compound	space group	system	expt.	method	result
NbTiMoS$_6$	P3m1, No. 156	ε$_{biax}$ = +1% in the (0001) plane	-	r2SCAN+D3(BJ)	cell parameter a 3.309 Å; c lattice constant 18.01 Å; mass density 4.173 g/cm^3; average nearest-neighbor distance 2.442 Å; shortest Ti nearest-neighbour distance 2.427 Å; longest center-to-vertex distance in the Ti coordination polyhedron 2.428 Å
Al$_5$PtNi$_2$	I4/mmm, No. 139	-	-	r²SCAN	cell parameter a 3.842 Å; c lattice constant 14.37 Å; mass density 7.006 g/cm^3; average nearest-neighbor distance 2.508 Å
Hf$_2$OCl$_5$	I4/mmm, No. 139	-	-	r²SCAN	cell parameter a 6.999 Å; c lattice constant 8.923 Å; mass density 4.181 g/cm^3; average nearest-neighbor distance 2.287 Å; shortest O nearest-neighbour distance 1.930 Å; longest center-to-vertex distance in the O coordination polyhedron 1.930 Å
B1 NbC	-	-	a = 4.47 Å (face centered cubic), density 7.82 g/cm³ (face-centred cubic)	r²SCAN	cell parameter a 4.482 Å; mass density 7.741 g/cm^3; average nearest-neighbor distance 2.241 Å; shortest C nearest-neighbour distance 2.241 Å; longest center-to-vertex distance in the C coordination polyhedron 2.241 Å
AgZnPS$_2$O$_2$	C2, No. 5	-	-	HSE	cell parameter a 7.502 Å; lattice parameter b 8.511 Å; c lattice constant 5.165 Å; mass density 3.888 g/cm^3; average nearest-neighbor distance 1.884 Å; ∠(a, c) of the conventional cell 128.9 deg
Mn$_2$Fe$_3$Co$_5$	P4/mmm, No. 123	at p = 6 GPa	-	GGA-PBEsol	cell parameter a 2.409 Å; c lattice constant 17.15 Å; mass density 9.545 g/cm^3; average nearest-neighbor distance 2.398 Å; shortest Co nearest-neighbour distance 2.387 Å; longest center-to-vertex distance in the Co coordination polyhedron 2.447 Å
MnSnNi$_6$	P4/mmm, No. 123	-	-	r²SCAN	cell parameter a 3.637 Å; c lattice constant 14.39 Å; mass density 9.169 g/cm^3; average nearest-neighbor distance 2.522 Å
ordered Fe$_3$Sn$_{0.5}$Si$_{0.5}$	P4/mmm, No. 123	FM spin arrangement	-	GGA-PBEsol	cell parameter a 3.958 Å; mass density 8.509 g/cm^3; average nearest-neighbor distance 2.445 Å